RPBE//r²SCAN+rVV10 run on AlN (101̄0) surface, otherwise clean, reaction Ga(CH3)3(g) + NH2* → NH(Ga(CH3)2)* + CH4(g) (exchange with a surface group; the two bonds swap partners) at a surface Al atom, neighbouring N capped by H, 1.23 nm² simulation cell (remark: not checked against measurements; the reference surface relaxed to a lower form; the surface rearranged as it relaxed) finished: ΔE_ads before reaction (negative if bound) = -0.29 eV
HSE06-D3(BJ)//r²SCAN+rVV10 with a CCSD(T) cluster correction run on Si₀.₅Ge₀.₅(100)(2×1) with two H per dimer (one on each atom), etch step (*Ge)2(*SiH)Ge• + HCl(g) → (*Ge)2(*SiH)GeCl + H(g) (the dangling bond taking Cl from HCl), periodic slab with a lateral area of 1.22 nm² (remark: not checked against measurements; one random arrangement of the alloy) finished: energy of adsorption before reaction (negative = favourable) = -0.18 eV, E_rxn (non-interacting products minus non-interacting reactants) = 0.81 eV, ΔE_rxn from isolated reactants to adsorbed products (before desorption) = 0.83 eV, energy required to desorb the volatile reaction product = -0.02 eV
RPBE//r²SCAN+rVV10 run on α-cristobalite SiO₂(101) slab with 4.9 single Si–OH groups per square nanometer of surface, reaction O-H* + Ge(OEt)4 → O-Ge(OEt)3* + EtOH (first ligand exchange), periodic cell with a 1.63 nm² cross section (remark: not checked against measurements) finished: pre-reaction adsorption energy (negative = energetically favorable) = -0.03 eV, E_rxn (non-interacting reactants to non-interacting products) = -0.13 eV, ΔE from infinitely separated reactants to infinitely separated products for the best of the sites tested = -0.02 eV
rev-vdW-DF2//r²SCAN+rVV10 run on bare Pt(111), reaction TiCl4 → TiCl3* + Cl* (dissociative adsorption), 1.07 nm² cell (remark: not checked against measurements; its electronic state is in doubt) finished: ΔE_ads before reaction (negative if bound) = -1.38 eV, reaction energy with the separated reactants as the zero of energy, to the product = -1.31 eV
rev-vdW-DF2//r²SCAN+rVV10 run on bare GaAs(110), etch step COF2(g) → COF (on 1 As) + F (on 1 Ga) (COF2 breaking its C-F bond), 1.35 nm² cell (remark: not checked against measurements) finished: energy of adsorption before reaction (negative = favourable) = -0.34 eV, product energy minus the sum of the isolated reactant energies = -0.91 eV
RPBE//r²SCAN+rVV10 run on wurtzite ZnO(101̄0) with a hydroxylated surface: terminal OH 3.0 nm⁻², bridging OH 3.0 nm⁻², H₂O 3.0 nm⁻², reaction O-H* + MgCp2 → O-Mg(C5H5)* + CpH (first ligand exchange), 1.34 nm² slab cell (remark: not checked against measurements; other bonds change too) finished: ΔE_ads before reaction (negative if bound) = 0.48 eV, reaction energy with both reactants and products at infinite separation = -0.55 eV, energy of reaction from isolated reactants to adsorbed products, before any product desorbs = -0.36 eV, E_des (product) = -0.20 eV
RPBE//r²SCAN+rVV10 run on HfF₄(100) slab, ligand transfer F* + In(CH3)3 → CH3* + InF(CH3)2, which hands CH3 to a top Hf atom (originally bonded to 6 F), lateral cell area of 1.52 nm² (remark: not checked against measurements) finished: adsorption energy of the reactant in the initial state, negative when bound = 0.47 eV, energy of the separated products relative to the separated reactants = 1.05 eV, energy of reaction from the isolated reactants to the adsorbed products, without desorption = 0.47 eV, reaction energy of the product desorption step = 0.58 eV
HSE06-D3(BJ)//r²SCAN+rVV10 with a CCSD(T) cluster correction run on Si(110) surface with each topmost Si atom bonded to one H atom, etch step (*Si)Si(OH)3 + H2O(g) → *SiH + Si(OH)4(g) (H2O breaking the last Si-Si back bond; once the site has reacted with 2 H2O), periodic slab with a lateral area of 1.25 nm² (remark: not checked against measurements) finished: energy of adsorption before reaction (negative = favourable) = -0.44 eV
r²SCAN+rVV10 run on Ge(110) surface with each topmost Ge atom bonded to one F atom, etch step (*Ge)(*GeF)GeF2 + HCl(g) → (*Ge)GeClF2 + *GeHF (HCl breaking the Ge-Ge chain bond; once the site has reacted with 1 F2), periodic slab with a lateral area of 1.36 nm² (remark: not checked against measurements) finished: energy of adsorption before reaction (negative = favourable) = -0.40 eV, product energy minus the sum of the isolated reactant energies = -0.38 eV, reaction energy from separated reactants to product at the most favorable site found = -0.47 eV
HSE06-D3(BJ)//r²SCAN+rVV10 run on hydroxylated hexagonal La2O3(0001), with 10.0 OH per nm², reaction O-H* + HfCp(NMe2)3 → O-Hf(C5H5)(NMe2)2* + HNMe2 (first ligand exchange), 1.20 nm² cell (remark: not checked against measurements; includes a rearrangement of the surface) finished: pre-reaction adsorption energy (negative = energetically favorable) = -1.61 eV
rev-vdW-DF2//r²SCAN+rVV10 run on clean AlSb(110), reaction Sb(CH3)3(g) → Sb(CH3)2* + CH3* (dissociative adsorption; Sb(CH3)2 goes to the Sb atom and CH3 to the Al atom) at two bonded surface atoms (bare Al and bare Sb), 1.61 nm² cell (remark: not checked against measurements) finished: ΔE_ads before reaction (negative if bound) = -1.01 eV, reaction energy with the separated reactants as the zero of energy, to the product = -1.49 eV
RPBE//r²SCAN+rVV10 run on LiF(100) slab, ligand transfer F* + CH3COOH → CH3COO* + HF, which hands CH3COO to a top Li atom (originally bonded to 5 F), lateral cell area of 1.18 nm² (remark: not checked against measurements) finished: adsorption energy of the reactant in the initial state, negative when bound = -0.16 eV
RPBE//r²SCAN+rVV10 run on NH₂/NH-terminated β-Si₃N₄(0001) (6.0 and 6.0 nm⁻², respectively), reaction N-H* + In(NMe2)3 → N-In(NMe2)2* + HNMe2 (first ligand exchange), periodic cell with a 1.50 nm² cross section (remark: not checked against measurements) finished: pre-reaction adsorption energy (negative = energetically favorable) = 0.18 eV, E_rxn (non-interacting reactants to non-interacting products) = -0.28 eV, ΔE from infinitely separated reactants to infinitely separated products for the best of the sites tested = 0.12 eV, E(adsorbed products before desorption) − E(separated reactants) = -0.17 eV, energy cost of releasing the product molecule from the surface into the gas phase = -0.11 eV
r²SCAN+rVV10 run on clean Ni(100) surface, etch step SF6(g) → 2 F (each on 2 Ni) + SF4 (on 2 Ni), where the SF4 is held only through its F, with no bond from its S to the surface (SF6 breaking its S-F bond), lateral cell area of 0.96 nm² (remark: not checked against measurements) finished: adsorption energy of the reactant in the initial state, negative when bound = -0.27 eV, reaction energy with the separated reactants as the zero of energy = -3.36 eV
r²SCAN+rVV10 run on GaF3(01-12) at its sixfold site, ligand transfer F* + SiHCl(CH3)2 → Cl* + SiHF(CH3)2, which hands Cl to a top Ga atom (originally bonded to 6 F), 2.01 nm² cell (remark: not checked against measurements) finished: adsorption energy of the reactant in the initial state, negative when bound = -1.22 eV, energy of the separated products relative to the separated reactants = -0.60 eV, energy of reaction from the isolated reactants to the adsorbed products, without desorption = -1.95 eV, reaction energy of the product desorption step = 1.35 eV
HSE06-D3(BJ)//r²SCAN+rVV10 run on pristine mixed-dimer-terminated GaP(001)-2×4, reaction Al(CH3)3(g) → Al(CH3)2* + CH3* (dissociative adsorption; Al(CH3)2 goes to the P atom and CH3 to the Ga atom) at the two atoms of one dimer (bare Ga and bare P), 2.36 nm² slab cell (remark: not checked against measurements) finished: ΔE_ads before reaction (negative if bound) = -1.49 eV, reaction energy with the separated reactants as the zero of energy, to the product = -1.52 eV
r²SCAN+rVV10 run on hydroxylated anatase TiO₂(001), OH_t density = 4.7 nm⁻² (t = terminal), reaction OH* + AcOH → OAc* + H2O (surface group's replacement), 1.28 nm² slab cell (remark: not checked against measurements) finished: ΔE_ads before reaction (negative if bound) = -0.98 eV, reaction energy with both reactants and products at infinite separation = -0.08 eV, E_rxn at the most stable site found (separated products vs. separated reactants) = -0.14 eV, energy of reaction from isolated reactants to adsorbed products, before any product desorbs = -0.77 eV, E_des (product) = 0.69 eV
rev-vdW-DF2//r²SCAN+rVV10 run on GaN (101̄0) surface, otherwise clean, reaction SiH2Cl2(g) + NH2* → NH(SiH2Cl)* + HCl(g) (exchange with a surface group; the two bonds swap partners) at a surface Ga atom, neighbouring N capped by H, 1.32 nm² simulation cell (remark: not checked against measurements) finished: ΔE_ads before reaction (negative if bound) = -0.96 eV, reaction energy with both reactants and products at infinite separation = -0.34 eV, energy of reaction from isolated reactants to adsorbed products, before any product desorbs = -0.63 eV, E_des (product) = 0.29 eV
ωB97M-V//r²SCAN+rVV10 with a CCSD(T) cluster correction run on (111) surface of diamond covered with hydrogen except at the reaction site, reaction H(g) + SiH2Cl* → SiH2* + HCl(g) (abstraction by a radical) at a surface C atom, neighbouring C capped by H, 0.88 nm² simulation cell (remark: not checked against measurements) finished: ΔE_ads before reaction (negative if bound) = 0.02 eV, reaction energy with both reactants and products at infinite separation = 0.05 eV, energy of reaction from isolated reactants to adsorbed products, before any product desorbs = -0.12 eV, E_des (product) = 0.16 eV
HSE06-D3(BJ)//r²SCAN+rVV10 run on InP(111)A-2×2, otherwise clean, reaction AsH2C(CH3)3(g) + CH3* → AsHC(CH3)3* + CH4(g) (exchange with a surface group; the molecule's H atom bonds to the surface group's C atom, and the rest of the molecule stays on the surface) at a surface In atom, neighbouring P capped by H, 1.80 nm² simulation cell (remark: not checked against measurements) finished: ΔE_ads before reaction (negative if bound) = -1.04 eV, reaction energy with both reactants and products at infinite separation = -1.38 eV, energy of reaction from isolated reactants to adsorbed products, before any product desorbs = -1.61 eV, E_des (product) = 0.23 eV
RPBE//r²SCAN+rVV10 run on fluorinated α-Al2O3(0001), with 15.3 F per nm², ligand transfer F* + Zn(C2H5)2 → C2H5* + ZnF(C2H5), which hands C2H5 to a top Al atom (originally bonded to 3 O and 3 F), 1.37 nm² cell (remark: not checked against measurements) finished: adsorption energy of the reactant in the initial state, negative when bound = 0.26 eV, energy of the separated products relative to the separated reactants = 2.20 eV, energy of reaction from the isolated reactants to the adsorbed products, without desorption = 1.56 eV, reaction energy of the product desorption step = 0.63 eV
rev-vdW-DF2//r²SCAN+rVV10 run on InN (112̄0) surface, otherwise clean, reaction H2(g) + C2H5* → H* + C2H6(g) (exchange with a surface group; the molecule's H atom bonds to the surface group's C atom, and the rest of the molecule stays on the surface) at a surface In atom, neighbouring N capped by H, 1.40 nm² simulation cell (remark: not checked against measurements) finished: ΔE_ads before reaction (negative if bound) = -0.08 eV, reaction energy with both reactants and products at infinite separation = -0.18 eV, energy of reaction from isolated reactants to adsorbed products, before any product desorbs = -0.46 eV, E_des (product) = 0.28 eV
HSE06-D3(BJ)//r²SCAN+rVV10 run on fluorinated monoclinic ZrO₂(1̄11) surface at a F coverage of 18.0 nm⁻², ligand transfer F* + AlCl(CH3)2 → CH3* + AlFCl(CH3), which hands CH3 to a top Zr atom (originally bonded to 5 F and 3 O; already with 2 CH3 in place of as many F), lateral cell area of 1.33 nm² (remark: not checked against measurements; the starting surface has a lower form; the surface is metastable, as it has a lower form) finished: adsorption energy of the reactant in the initial state, negative when bound = -1.49 eV
HSE06-D3(BJ)//r²SCAN+rVV10 run on hydroxylated bixbyite In₂O₃(111) with 3.4 bridging OH/nm², reaction O-H* + SnCl4 → O-SnCl3* + HCl (first ligand exchange), 1.78 nm² slab cell (remark: not checked against measurements) finished: ΔE_ads before reaction (negative if bound) = -2.06 eV, reaction energy with both reactants and products at infinite separation = -0.60 eV, E_rxn at the most stable site found (separated products vs. separated reactants) = -0.83 eV, energy of reaction from isolated reactants to adsorbed products, before any product desorbs = -1.06 eV, E_des (product) = 0.46 eV
RPBE//r²SCAN+rVV10 run on HfO₂(1̄11) (monoclinic, chlorinated surface, 9.2 Cl/nm²), ligand transfer Cl* + Htfac → tfac* + HCl (tfac = trifluoroacetylacetonate), which hands tfac to a top Hf atom (originally bonded to 4 O and 3 Cl), lateral cell area of 1.31 nm² (remark: not checked against measurements; includes the strain of a crowded layer) finished: adsorption energy of the reactant in the initial state, negative when bound = 0.28 eV
RPBE//r²SCAN+rVV10 run on 4H-SiC(0001) with a monolayer of H (one on each outermost Si atom), etch step (*C)2Si(OH)2 + H2O(g) → (*C)Si(OH)3 + *CH (H2O breaking the Si-C back bond; once the site has reacted with 1 H2O), periodic slab with a lateral area of 0.98 nm² (remark: not checked against measurements; on the hexagonally stacked one of this polytype's two terraces) finished: energy of adsorption before reaction (negative = favourable) = -0.14 eV, product energy minus the sum of the isolated reactant energies = -0.05 eV
HSE06-D3(BJ)//r²SCAN+rVV10 run on ScF3(100) at its fivefold site, ligand transfer F* + SOCl2 → Cl* + SOFCl, which hands Cl to a top Sc atom (originally bonded to 5 F), 1.62 nm² cell (remark: not checked against measurements) finished: adsorption energy of the reactant in the initial state, negative when bound = -1.19 eV, energy of the separated products relative to the separated reactants = 0.02 eV, energy of reaction from the isolated reactants to the adsorbed products, without desorption = -0.57 eV, reaction energy of the product desorption step = 0.60 eV
rev-vdW-DF2//r²SCAN+rVV10 run on TiN(111) where the next N layer is entirely NH, reaction N-H* + GaMe3 → N-GaMe2* + CH4 (first ligand exchange), 0.93 nm² slab cell (remark: not checked against measurements) finished: ΔE_ads before reaction (negative if bound) = -0.50 eV, reaction energy with both reactants and products at infinite separation = -1.01 eV, energy of reaction from isolated reactants to adsorbed products, before any product desorbs = -1.18 eV, E_des (product) = 0.16 eV
ωB97M-V//r²SCAN+rVV10 run on chlorine-terminated Ge(001)-2×1 surface, reaction PH3(g) + Cl* → PH2* + HCl(g) (exchange with a surface group; the two bonds swap partners) at a surface Sn atom next to Ge, 2.56 nm² slab cell (remark: not checked against measurements) finished: ΔE_ads before reaction (negative if bound) = -0.22 eV, reaction energy with both reactants and products at infinite separation = 0.13 eV, energy of reaction from isolated reactants to adsorbed products, before any product desorbs = 0.01 eV, E_des (product) = 0.13 eV